DFT results

| Compound | Space group | System | Method | Remark | Formation enthalpy [eV per atom] | expt. |
|---|---|---|---|---|---|---|
| HfTi2SnO8 | Imm2 | - | r2SCAN | - | -3.10 | - |
| BiSb5Se9 | - | two-dimensional (2D) nanosheet | PBE+D3(BJ) | doubtful: it includes the strain energy of another functional's geometry | -0.21 | - |
| FeCo5 | P-6m2 | - | MACE-MPA-0 (machine-learned potential) | - | 0.04 | - |
| La4SeSO12 | C2 | - | AM05 | doubtful: it includes the strain energy of another functional's geometry | -2.47 | - |
| Y2Sc3N5 | C2/m | - | PBEsol | - | -1.95 | - |
| beta-indium monoselenide | - | - | MACE-MPA-0+D3(BJ) (machine-learned potential) | - | -0.51 | InSe (phase not stated): formation enthalpy -0.607 eV/atom (298 K) |
| tetragonal rutile vanadium dioxide | - | - | RPBE | doubtful: it includes the strain energy of another functional's geometry | -2.19 | formation enthalpy -2.46 eV/atom (tetragonal) |
| Ni3RuGeSi | Pmn21 | - | LDA | doubtful: it includes the strain energy of another functional's geometry | -0.45 | - |
| EuMnCoAs2 | I-4m2 | - | PBEsol | - | -0.69 | - |
| Rb2TeBr6 | Fm-3m | - | MACE-MPA-0 (machine-learned potential) | - | -1.23 | - |
| CdSiCl6 | R3 | two-dimensional (2D) nanosheet, 1-layer slab | rev-vdW-DF2 | - | -1.13 | - |
| B2 TiZn | Pm-3m | - | PBE | doubtful: it includes the strain energy of another functional's geometry | -0.19 | - |